{"compound": "In3GaSbAs3", "space_group": "No. 38", "method": "PET-OMat-S (machine-learned potential)", "volume [A^3/atom]": 29.7}
{"compound": "Fr2PdH6", "space_group": "No. 225", "system": "at 3 gigapascals", "method": "LDA (VWN)", "calculated band-gap energy [eV]": 3.01}
{"compound": "TaSnSSe3", "space_group": "No. 156", "method": "r²SCAN+D3(BJ)", "electronic density of states near the Fermi level (within about 0.2 eV) [states/eV per atom]": 0.517}
{"compound": "Sr4N2HCl", "space_group": "No. 166", "method": "DFT-HSE06", "electron effective mass m* [m₀]": 0.78}